First-principles data

Crystal  Space group  Case  Theory  Remark  Energy above its best site as an adatom on the terrace [eV]
Ir  Fm-3m  foreign Al atom on the (111) crystal face, Al adsorbed at a terrace fcc site, one atom every 8.1 Å along the step direction, unreconstructed stepped (332) surface with 12.5 Å wide terraces separated by close-packed, {111}-microfaceted B steps  GGA-PBEsol  not checked against measurements; on a coarse k-mesh  0.12